First-principles data

Task: estimate the PET-MAD-S 1.6 (machine-learned potential) result for the point defect Ga_P^{0} in Ga2NP in R3m (28-atom cell, from the pure elements).
Answer: E_form 2.44 eV

Q: What does SevenNet-l3i5+D3(BJ) (machine-learned potential) give for the point defect Ga_Sc^{0} in Ga2O8Sc2Si in C2/m (39-atom cell, from the pure elements)?
A: The E_form is 3.76 eV.

Task: estimate the SevenNet-l3i5 (machine-learned potential) result for the point defect V_Sc^{0} in Au3Sc in P6_3/mmc (24-atom cell, Sc-rich).
Answer: E_form 2.74 eV

Task: estimate the r2SCAN+D3(BJ)-ATM result for the point defect Vac_C^{0} (next to 3 Ti and 3 V) in C2Si2Ti3V in P3m1 (32-atom cell, from the pure elements) (remark: doubtful).
Answer: E_form 2.70 eV